Crystal & Case & Method & Remark & Shift of the onset of the O K-edge absorption (relative to the same atom without the defect) [eV] & Shift of the centroid of the O K-edge absorption (relative to the same atom without the defect) [eV] \\
\hline
amorphous In-Ga-Zn oxide (In:Ga:Zn = 1:3:2) & O atom (of a hydroxyl; neighbours Zn at 2.02 Å (which has 4 O), Ga at 2.14 Å (6 O), In at 2.28 Å (5 O); H at 0.972 Å; 0.97 Å from the defect) at interstitial H (charge +1; as a hydroxyl; nearest metals Zn at 2.4 Å, Zn at 2.5 Å, Ga at 2.6 Å, Zn at 2.7 Å and In at 2.7 Å) & LAK with a full core hole on r²SCAN geometries & such values missed their lab check; a learned potential made the glass & 1.25 & 0.90 \\
a-InGaZnO₄ at a low density of 5.53 g/cm³ & O atom (neighbours Ga at 1.89 Å (which has 4 O), Ga at 1.90 Å (4 O), Ga at 1.97 Å (4 O); 3.83 Å from the defect) at an O vacancy (charge +2; the missing O was bonded to 2 In and 1 Ga; nearest metals In at 2.5 Å, Ga at 3.0 Å, In at 3.0 Å, Zn at 3.1 Å and In at 3.3 Å) & r²SCAN with half a core hole & such values missed their lab check; a learned potential made the glass & 0.80 & 0.08 \\
In-Ga-O in the amorphous phase (In:Ga at. ratio 1:1) & O atom (neighbours Ga at 1.84 Å (which has 4 O), Ga at 2.01 Å (5 O), In at 2.08 Å (6 O); 2.77 Å from the defect) at an O vacancy (charge +2; the missing O was bonded to 2 In and 1 Ga; nearest metals In at 2.1 Å, In at 2.4 Å, Ga at 2.6 Å, Ga at 3.6 Å and In at 3.7 Å) & LAK with a full core hole on r²SCAN geometries & such values missed their lab check; a learned potential made the glass; includes a lasting rearrangement of the glass & -0.56 & -0.06 \\
amorphous multicomponent oxide with In, Ga and Zn cations in a mole ratio of 3:1:2 & O atom (neighbours In at 2.08 Å (which has 6 O), In at 2.14 Å (5 O), In at 2.15 Å (5 O), In at 2.63 Å (5 O); 2.65 Å from the defect) at an O vacancy (charge 0; the missing O was bonded to 3 In; nearest metals In at 1.8 Å, In at 1.8 Å, In at 2.1 Å, Ga at 3.6 Å and Zn at 3.7 Å) & r²SCAN with a full core hole & such values missed their lab check; a learned potential made the glass & -0.35 & -0.08 \\
amorphous multicomponent oxide with In, Ga and Zn cations in a mole ratio of 4:1:1 & O atom (neighbours In at 2.14 Å (which has 5 O), In at 2.18 Å (5 O), In at 2.22 Å (4 O), In at 2.23 Å (5 O); 2.48 Å from the defect) at an O vacancy (charge 0; the missing O was bonded to 3 In; nearest metals In at 1.5 Å, In at 1.9 Å, In at 2.9 Å, In at 3.5 Å and In at 3.7 Å) & r²SCAN with a full core hole & such values missed their lab check; a learned potential made the glass; the structure isn't a minimum in HSE06 & -0.39 & -0.23 \\
amorphous multicomponent oxide with In, Ga and Zn cations in a mole ratio of 1:3:6 & O atom (neighbours Ga at 1.86 Å (which has 4 O), Ga at 1.86 Å (4 O), Zn at 2.06 Å (4 O); 2.3 Å from the defect) at an O vacancy (charge +2; the missing O was bonded to 1 In, 1 Ga and 1 Zn; nearest metals Ga at 2.3 Å, Zn at 2.4 Å, In at 2.5 Å, Ga at 2.7 Å and Zn at 3.2 Å) & r²SCAN with a full core hole & such values missed their lab check; a learned potential made the glass & 0.35 & 0.15 \\
amorphous multicomponent oxide with In, Ga and Zn cations in a mole ratio of 1:1:4 & O atom (neighbours Ga at 1.89 Å (which has 4 O), Zn at 1.96 Å (4 O), Zn at 2.04 Å (4 O), Zn at 2.09 Å (5 O); 2.46 Å from the defect) at an O vacancy (charge +2; the missing O was bonded to 1 In and 3 Zn; nearest metals Zn at 2.0 Å, Zn at 2.3 Å, In at 2.4 Å, Zn at 2.6 Å and Zn at 3.3 Å) & r²SCAN with half a core hole & such values missed their lab check; a learned potential made the glass & 0.28 & -0.25 \\
amorphous multicomponent oxide with In, Ga and Zn cations in a mole ratio of 10:1:1 & O atom (of a hydroxyl; neighbours In at 2.24 Å (which has 6 O), In at 2.28 Å (6 O), In at 2.36 Å (6 O); H at 0.974 Å; 0.97 Å from the defect) at interstitial H (charge +1; as a hydroxyl; nearest metals In at 2.5 Å, In at 2.6 Å, In at 2.7 Å, In at 2.9 Å and In at 3.1 Å) & r²SCAN with half a core hole & such values missed their lab check; a learned potential made the glass; includes a lasting rearrangement of the glass & 2.29 & 1.60 \\
amorphous In-Ga-Zn oxide (In:Ga:Zn = 5:1:6) & O atom (neighbours Zn at 1.95 Å (which has 4 O), Zn at 1.98 Å (4 O), Zn at 1.99 Å (3 O), Zn at 2.00 Å (4 O); 2.34 Å from the defect) at an O vacancy (charge 0; the missing O was bonded to 1 In and 3 Zn; nearest metals In at 1.5 Å, Zn at 1.8 Å, Zn at 1.9 Å, Zn at 2.6 Å and Zn at 3.0 Å) & r²SCAN with a full core hole & such values missed their lab check; a learned potential made the glass & -0.05 & -0.40 \\
amorphous multicomponent oxide with In, Ga and Zn cations in a mole ratio of 2:1:1 & O atom (neighbours Ga at 1.83 Å (which has 4 O), Zn at 1.94 Å (4 O), In at 2.10 Å (5 O); 3.05 Å from the defect) at an O vacancy (charge +2; the missing O was bonded to 1 In, 2 Ga and 1 Zn; nearest metals Ga at 2.1 Å, Ga at 2.2 Å, In at 2.7 Å, Ga at 3.0 Å and Zn at 3.1 Å) & LAK with a full core hole on r²SCAN geometries & such values missed their lab check; a learned potential made the glass; includes a lasting rearrangement of the glass & -0.02 & 0.03 \\
amorphous multicomponent oxide with In, Ga and Zn cations in a mole ratio of 2:1:2 & O atom (neighbours Zn at 2.03 Å (which has 4 O), In at 2.09 Å (5 O), In at 2.12 Å (5 O), In at 2.34 Å (6 O); 2.43 Å from the defect) at an O vacancy (charge +2; the missing O was bonded to 2 In and 2 Zn; nearest metals In at 2.4 Å, Zn at 2.7 Å, In at 2.8 Å, Zn at 3.2 Å and In at 3.6 Å) & LAK with a full core hole on r²SCAN geometries & such values missed their lab check; a learned potential made the glass; includes a lasting rearrangement of the glass & -0.40 & -0.01 \\
amorphous In-Ga-Zn oxide (In:Ga:Zn = 1:2:1) & O atom (neighbours Ga at 1.89 Å (which has 4 O), In at 2.22 Å (5 O), In at 2.23 Å (5 O), In at 2.44 Å (6 O); 1.75 Å from the defect) at an O vacancy (charge +2; the missing O was bonded to 2 In and 1 Ga; nearest metals Ga at 2.0 Å, In at 2.0 Å, In at 2.9 Å, In at 3.4 Å and Ga at 3.5 Å) & LAK with a full core hole on r²SCAN geometries & such values missed their lab check; a learned potential made the glass; includes a lasting rearrangement of the glass & -0.13 & -0.08 \\